Simulation summary

At the r2SCAN+rVV10 level, the reaction O-InMe(dmp)* + H2O → O-In(OH)(dmp)* + CH4 (co-reactant's ligand exchange; following O-H* + InMe2(dmp) → O-InMe(dmp)* + CH4; the grafted In is bonded to two OH of the surface; dmp = 3-dimethylaminopropyl) on hydroxylated rutile SnO$_2$(110) with 4.7 terminal OH and 4.7 μ-OH per nm² (1.29 nm² cell) (remark: sensitive to the slab's thickness) shows a length of the newly formed In-O bond in the product of 2.06 Å.